First-principles data

Crystal  Symmetry  Case  Method  Remark  Defect formation energy [eV]
gallium scandium nitride (GaSc₂N₃)  P3m1  neutral Ga-on-Sc antisite defect (site 2 of 4), pure-element reservoirs, 36-atom supercell  GGA-PBEsol  doubtful: it includes the strain energy of another functional's geometry  2.9
hcp Ru  P63/mmc  neutral B interstitial, 36-atom cell, from the pure elements  SevenNet-l3i5 (machine-learned potential)  -  0.8
ordered Ge₀.₂₅Si₀.₇₅O₂  P2/m  neutral O vacancy (site 3 of 4), pure-element reservoirs, 48-atom supercell  SevenNet-l3i5 (machine-learned potential)  -  5.9
Zr2Sn2S3Se5  P1  neutral Zr vacancy (next to 2 S and 4 Se), 24-atom cell, from the pure elements  PET-MAD-S 1.6+D3(BJ) (machine-learned potential)  -  7.4